{"formula": "KZn₄Sb₃O₁₂", "sg": "R3, #146", "xc": "r2SCAN", "c_v at 298 K [J g⁻¹ K⁻¹]": 0.444}
{"formula": "gadolinium scandate", "sg": "R-3, #148", "xc": "r2SCAN", "c_v at 298 K [J g⁻¹ K⁻¹]": 0.400}
{"formula": "CuAuAl₂S₄", "sg": "I-42m, #121", "xc": "r2SCAN", "c_v at 298 K [J g⁻¹ K⁻¹]": 0.395}
{"formula": "layered perovskite Rb₂NiF₄", "xc": "r2SCAN+U", "c_v at 298 K [J g⁻¹ K⁻¹]": 0.518}
{"formula": "Ba2NiN2", "sg": "I4/mmm", "xc": "r2SCAN", "c_v at 298 K [J g⁻¹ K⁻¹]": 0.302}
{"formula": "Ba₂ScInS₅", "sg": "Cmc2₁, #36", "xc": "r2SCAN+rVV10", "c_v at 298 K [J g⁻¹ K⁻¹]": 0.350}
{"formula": "KTlCl4", "sg": "I41/a", "xc": "r2SCAN+rVV10", "c_v at 298 K [J g⁻¹ K⁻¹]": 0.371}
{"formula": "Ba₃ThSe₇", "sg": "Imm2, #44", "xc": "r2SCAN+rVV10", "c_v at 298 K [J g⁻¹ K⁻¹]": 0.223}
{"formula": "Na₂CuSbS₃", "sg": "P2₁/c, #14", "xc": "r2SCAN", "c_v at 298 K [J g⁻¹ K⁻¹]": 0.499}
{"formula": "GaCrF₆", "sg": "R-3, #148", "xc": "r2SCAN+U", "c_v at 298 K [J g⁻¹ K⁻¹]": 0.676}
{"formula": "CuPt-ordered InGaP2", "sg": "R3m", "xc": "r2SCAN", "c_v at 298 K [J g⁻¹ K⁻¹]": 0.360}
{"formula": "V₂O₃(SeO₄)₂", "sg": "C2/c, #15", "xc": "r2SCAN", "c_v at 298 K [J g⁻¹ K⁻¹]": 0.604}